HSE06 hybrid DFT gives SrCaZnSbAs (space group Cmc21) a theoretical E_g of 1.0 eV. HSE06 hybrid DFT gives FeP₄O₁₂ (space group C2/c, no. 15) a theoretical E_g of 0.3 eV. r2SCAN meta-GGA gives MnMoNb₂ (space group Pmma, no. 51) a theoretical E_g of 0.0 eV. r2SCAN meta-GGA gives Ga₃CuSc₂ (space group P3m1, no. 156) a theoretical E_g of 0.0 eV.